crystal  space group  system  theory  remark  result
C2H2_ad → 2 CH_ad on Co/Si-terminated CoSi2(110)  -  -  harmonic transition-state theory on r²SCAN+rVV10//rev-vdW-DF2  the same calculation in rev-vdW-DF2 missed its lab check on barriers  log₁₀ of the forward rate constant kf (s⁻¹) at 200 °C -7.3; log₁₀ of the forward rate constant kf (s⁻¹) at 300 °C -3.7; log₁₀ of the forward rate constant kf (s⁻¹) at 400 °C -1.2; log₁₀(k_−1/s⁻¹), reverse step, per site with θ = 1 for each reacting adsorbate, T = 300 °C -3.6; log10 of the reactive sticking probability at 300 °C 0.0
monoclinic hafnium oxide  No. 14  Ta_Hf-Sc_Hf, charge -1, spin 1/2, about C1 symmetry, nucleus: O with 1 Ta at 2.02 Å and 2 Hf at 2.07 to 2.12 Å, 2.02 Å from the atom with the most spin  DD-PBE0 on HSE06 geometries  the sign means little, as η is near 1  ¹⁷O quadrupolar coupling constant CQ -1.56 MHz
wurtzite Al0.67Sc0.33N(0001) film sandwiched between two Mo(110) electrodes under short-circuit boundary conditions  -  8 cation planes thick, ordered alloy with zigzag chains of the rarer cation, bcc Mo strained to fit the film, abrupt single-domain model, with 1/3 H added for each outermost cation at its top interface, polarized toward the top interface  LDA on r²SCAN+rVV10 geometries  not checked against measurements; includes any change in the interface's reconstruction  energy of hydrogenating the interface from its stoichiometric state, referenced to H2 at 0 K, uncorrected -0.82 eV per H added
zinc blende aluminum phosphide  -  Ag_i defect, Δμi = 0 for all elements, relative to the elemental phases  r²SCAN with HSE06 band edges  a lower state may be missing; not checked against measurements  ΔHf (EF = E_VBM + Eg/2) 1.98 eV; ground-state defect charge for EF − EV = Eg/2 1 e